First-principles data

According to DFT-r2SCAN, a (101) thin film of MgTi₂Ir₂ intermetallic (about 11 Å thick (on the ordered crystal's own axes)) has a density of states within about 0.2 eV of the Fermi energy of 0.676 states/eV per atom. At the DFT-r2SCAN level, a neutral N vacancy (next to 4 V and 2 W) in V2W2CN3 (Fmm2) (24-atom cell) shows a density of states within about 0.4 eV of the Fermi energy of 0.274 states/eV per atom, a near-E_F spin polarization of 21.83 %, a net spin magnetisation per cell of 3.175 Bohr magnetons and a maximum local spin moment of 0.642 Bohr magnetons. According to HSEsol, aluminum indium gallium oxide (AlInGa₂O₆) (No. 144) has a median optical transition energy E_med of 11.55 eV. At the HSE12 level, the (100) Ga₄AlP₄As surface (No. 119) (5.8 Å film) shows a computed minimum direct band gap of 1.535 eV. According to GAM, SrB₂C₂ (No. 140) (remark: doubtful) has a static dielectric constant of 19.2. According to DFT-HSE06, a (112̄0) thin film of MgCN₂ (about 8 Å thick, with Ba for the outermost Mg) has a computed energy band gap of 2.46 eV. At the mBEEF level, a neutral Si vacancy (site 3 of 7) in Sn5Si7 (Pmm2) (24-atom cell, Sn-rich) (remark: doubtful: it includes the strain energy of another functional's geometry) shows a ΔE_f of 2.90 eV. At the HSEsol level, the (112̄0) facet of potassium thallium iodide (KTlI₂) (No. 166) (12.3 Å film) (remark: doubtful: it includes the strain energy of another functional's geometry) shows a surface energy γ of 0.17 J m-2. At the MACE-MPA-0 (machine-learned potential) level, C at the N position in In₅AlNP₅ (No. 1) (1 in 4) shows a substitutional energy of 1.56 eV. According to r2SCAN+rVV10, Sn at the In position (site 1 of 4) in In₄Al₃As₆Sb (No. 8) (1 in 12) (remark: doubtful: it includes the strain energy of another functional's geometry) has a substitutional energy of 1.37 eV. According to BEEF-vdW, the (010) facet of SrPtCuAl₅ intermetallic (No. 44) (10.9 Å film) has a workfunction of 4.10 eV. According to DFT-HSE06, niobium vanadium oxide (Nb₂VO₆) (No. 136) (remark: not the ground state) has a density of states within about 0.4 eV of the Fermi energy of 0.030 states/eV per atom, a near-E_F spin polarization of 89.88 % and a maximum local spin moment of 2.264 Bohr magnetons. According to r2SCAN+rVV10, a neutral interstitial H atom in RuCoCu₂Al₆ intermetallic (No. 156) (30-atom cell) has a density of states within about 0.4 eV of the Fermi energy of 0.312 states/eV per atom. At the DFT (LDA) level, Al at the Si position in barium iridium silicide (BaIr₄Si₄) (No. 87) (1 in 12) shows a density of states within about 0.4 eV of the Fermi energy of 0.286 states/eV per atom. According to PET-MAD-S 1.6 (machine-learned potential), a neutral vacant Ba site in barium magnesium aluminum silicide (BaMgAl₂Si) (No. 44) (25-atom cell, from the pure elements) has a ΔE_f of 2.90 eV. According to DFT-r2SCAN, potassium plutonium chloride (K₂PuCl₆) (No. 12) (remark: doubtful: the cells may be in different spin or electronic states, so their differences needn't come from the stated change) has a maximum local spin moment of 4.332 Bohr magnetons. According to DFT-r2SCAN, Sn at the Co position in L12 TaCo₃ (No. 221) (1 in 24) has a cell parameter a of 3.634 Å, an avg. dopant–NN distance (12 neighbors) of 2.654 Å and a volume change per atom of 2.776 %. According to DFT-HSE06, the (110) Ga₂GeTe surface (No. 122) (4.2 Å film) has an E_vac − E_VBM of 5.39 eV. According to PET-OMat-S (machine-learned potential), Cu at the Au position in PdAuAg₆ intermetallic (No. 187) (1 in 6) has a substitutional energy of 0.52 eV. According to SevenNet-0 (machine-learned potential), Hf₂CN₄ (No. 164) has a volume of 12.3 Å^3/atom. According to DFT-HSE06, the (010) facet of vanadium aluminum oxide (VAlO₃) (No. 11) (12.2 Å film) (remark: not the ground state) has an average distance from each atom to its closest neighbor of 1.814 Å, a z_max − z_min of the slab's atomic positions of 11.56 Å and a shortest interatomic distance of 1.724 Å. According to WC, CoFe intermetallic (No. 164) has a density of states within about 0.4 eV of the Fermi energy of 0.926 states/eV per atom, a near-E_F spin polarization of -59.74 % and a maximum local spin moment of 2.634 Bohr magnetons. In the lab, Fe0.5Co0.5 (alloy) shows an ordered moment of 2.9 μB (for Fe, neutron diffraction). At the DFT-HSE06 level, Ru at the Al position (site 1 of 4) in kyanite (Al₂SiO₅) (No. 2) (1 in 8) shows a computed max. energy gap near E_F of 2.558 eV, a computed E_LUMO − E_HOMO of 2.558 eV, a net spin magnetisation per cell of 1 Bohr magnetons and a maximum local spin moment of 0.713 Bohr magnetons. As measured, undoped Al2SiO5 (kyanite, P-1) has a band gap of 9.4 eV (300 K, normal-incidence specular reflectance). According to DFT (LDA), the (11-20) surface of HgZn2S3 (P3m1) (7.8 Å film) has a computed energy band gap of 1.93 eV.